| Compound | Space group | Case | Functional | Result |
|---|---|---|---|---|
| InAuCu2Sn8 | I4/mmm, #139 | - | TM | N(E) within ~0.4 eV of EF 0.446 states/eV per atom |
| CaSnF6 | P312, #149 | - | r²SCAN | mass per unit volume 3.713 g/cm3; ⟨dNN⟩ 2.009 Å; lattice constant a 5.253 Å; lattice constant c 5.105 Å; ⟨d⟩ from the Ca site to its 6 NNs 2.262 Å |
| PdAuAgIn | I-4m2, #119 | biaxial ε∥ = -1.2%, (100) plane | r²SCAN | lattice constant c 7.702 Å; mass per unit volume 12.63 g/cm3; ⟨dNN⟩ 2.835 Å; smallest first-neighbour distance of gold 2.840 Å; longest Au–X distance (X = first-shell neighbor) 2.998 Å; εzz (z normal to the (100) plane) 1.885 % |
| Pb2Sn3HgSe6 | Cm | on the lattice of Pb2Sn3HgS6 | HSE | calculated minimum direct energy gap 0.431 eV |
| Al3GaP2N2 | I4/mmm, #139 | - | GGA-PBEsol | N(E) within ~0.4 eV of EF 0.256 states/eV per atom; ω_max(Γ) of the simulation cell 521.7 cm⁻¹ |
| LiBeAs | P-6m2, #187 | - | LDA (VWN)+SOC | calculated band-gap energy 0.00 eV |
| rock-salt TiC | Fm-3m | +1.5% uniaxial strain along [001], other dimensions held | HSE03 | N(E) within ~0.2 eV of EF 0.105 states/eV per atom; strain energy per atom 3.604 meV atom⁻¹; stress along the uniaxial loading direction (positive for tension) 7.593 GPa |
| Ir2CuZn | P4mm | - | MACE-MPA-0 (machine-learned potential) | ΔEf -0.04 eV/atom |